DFT results

When a C atom (bonded to H and 2 C; C-C 1.35 to 1.46 Å; the higher in binding energy of 2 such) of gaseous 1-ethylcyclopentadiene (EtCpH) (isolated molecule) is calculated with r²SCAN ΔSCF on r²SCAN+rVV10 geometries, the C 1s binding energy (referenced to the vacuum level, calibrated to one measured line) is 290.08 eV, the XPS chemical shift of C 1s vs. C bonded to 4 H in CH4(g) is -0.77 eV, the C 1s XPS shift due to initial-state effects, relative to C with 4 bonded H neighbors in CH4 vapor is 0.39 eV and the C 1s final-state shift (screening part only) vs. C bonded to 4 H in CH4(g) is -1.16 eV. We ran r²SCAN ΔSCF on r²SCAN+rVV10 geometries on a C atom (bonded to N and 2 C; C-N 1.36 Å, C-C 1.40 to 1.41 Å) of intact adsorbed benzotriazole on bare α-Al2O3(0001) (coverage 0.73 per nm²) (remark: its lab check passed, but had no case like this) and found that its C 1s BE (vs. E_vac of the adsorbate-free surface, one-point calibration to experiment) is 290.91 eV. We ran PBEsol ΔSCF on r²SCAN+rVV10 geometries on a C atom (bonded to 3 H and C; C-C 1.51 Å) of intact adsorbed AlMe2(OiPr) on bare amorphous InGaZnO4 substrate (0.86 nm⁻² coverage) (remark: its lab check passed, but had no case like this; one small patch, and a learned potential made the glass) and found that its C 1s BE (vs. E_vac of the adsorbate-free surface, one-point calibration to experiment) is 290.34 eV. When a C atom (in C6H17N3Sn; bonded to 3 H and N; one of 5 alike) of the adsorbed product of the step O-Sn(NMe2)3* + H → O-Sn(NMe2)2(NMeCH2)* + H2 (earlier: Sn(NMe2)4 binds at O-H and loses NMe2 as HNMe2) on α-cristobalite SiO2(101) with 4.9 single silanols per nm² (coverage 0.61 per nm²) is calculated with PBEsol ΔSCF on r²SCAN+rVV10 geometries (remark: its lab check passed, but had no case like this; the product may have lower forms), the C 1s BE (vs. E_vac of the adsorbate-free surface, one-point calibration to experiment) is 291.34 eV. We ran HSE06 ΔSCF on r²SCAN+rVV10 geometries on a C atom (bonded to O and 2 C, and to N of the surface) of intact adsorbed hexafluoroacetylacetone (enol) on β-Si3N4(0001) with 6.0 NH2 and 6.0 NH per nm² (coverage 0.67 per nm²) (remark: its lab check passed, but had no case like this; at best metastable, as a reacted form is lower) and found that its C 1s BE (vs. E_vac of the adsorbate-free surface, one-point calibration to experiment) is 292.19 eV. When a C atom (in C6H18N3O3Zr; bonded to 2 H, N and O) of the adsorbed product of the step O-Zr(NMe2)3* + O3 → O-Zr(NMe2)2(NMeCH2-OOOH)* (earlier: Zr(NMe2)4 binds at O-H and loses NMe2 as HNMe2) on hydroxylated m-ZrO2(-111) slab with 4.5 bridge-bonded OH per nm² of surface (0.75 nm⁻² coverage) is calculated with r²SCAN ΔSCF on r²SCAN+rVV10 geometries (remark: its lab check passed, but had no case like this; the product may have lower forms), the C 1s BE (vs. E_vac of the adsorbate-free surface, one-point calibration to experiment) is 291.78 eV. When a C atom (in CO; bonded to O, and to 2 Mo of the surface) of reacted Mo(CO)6 (split into C5MoO5 (on Mo and O) and CO (on Mo)) on O-covered Mo(110) (0.50 ML, threefold sites, 2×1) (0.89 nm⁻² coverage) is calculated with RPBE ΔSCF on r²SCAN+rVV10 geometries (remark: its lab check passed, but had no case like this; other products may be lower), the binding energy of the C 1s photoemission line (zero at the Fermi level, calibrated using one measured line) is 285.10 eV. We ran r²SCAN ΔSCF on r²SCAN+rVV10 geometries on a C atom (bonded to O and 2 C; one of 2 alike) of intact adsorbed acetylacetone (enol) on Ru(0001) with one hcp-bound O atom per four top-layer Ru atoms (2×2 periodicity) (0.99 nm⁻² coverage) (remark: its lab check passed, but had no case like this) and found that its binding energy of the C 1s photoemission line (zero at the Fermi level, calibrated using one measured line) is 285.87 eV. When a C atom (in C6H15NSi; bonded to 3 H and C; one of 3 alike) of reacted SiH3(NiPr2) (split into C6H16NSi (on W) and H (on W)) on bare W(110) surface (0.88 nm⁻² coverage) is calculated with PBEsol ΔSCF on r²SCAN+rVV10 geometries (remark: its lab check passed, but had no case like this; other products may be lower; the hole is probably overscreened in this small cell; a charge-transfer final state, so the main line may lie higher), the binding energy of the C 1s photoemission line (zero at the Fermi level, calibrated using one measured line) is 285.17 eV. When a C atom (in C2F3O2; bonded to 3 F and C) of the adsorbed product of the step OH* + CF3COOH → O2CCF3* + H2O on (-111)-oriented monoclinic HfO2 after surface hydroxylation (2.3 × 10¹⁴ terminal and 2.3 × 10¹⁴ bridging OH groups/cm²) (0.76 nm⁻² coverage) is calculated with PBEsol ΔSCF on r²SCAN+rVV10 geometries (remark: its lab check passed, but had no case like this; the product may have lower forms), the C 1s BE (vs. E_vac of the adsorbate-free surface, one-point calibration to experiment) is 297.37 eV. When a C atom (bonded to 3 H and Si; one of 2 alike) of intact adsorbed SiMe2(NMe2)2 on bare Ir(111) surface (0.98 nm⁻² coverage) is calculated with r²SCAN ΔSCF on r²SCAN+rVV10 geometries (remark: its lab check passed, but had no case like this; the hole is probably overscreened in this small cell), the binding energy of the C 1s photoemission line (zero at the Fermi level, calibrated using one measured line) is 284.35 eV. When a C atom (bonded to 3 H and C; one of 4 alike) of gaseous tetrakis(ethylmethylamido)hafnium (Hf(NEtMe)4) (molecule in isolation) is calculated with RPBE ΔSCF on r²SCAN+rVV10 geometries (remark: its lab check passed, but lacked some of these elements), the C 1s binding energy (referenced to the vacuum level, calibrated to one measured line) is 290.06 eV and the XPS chemical shift of C 1s vs. C bonded to 4 H in CH4(g) is -0.78 eV.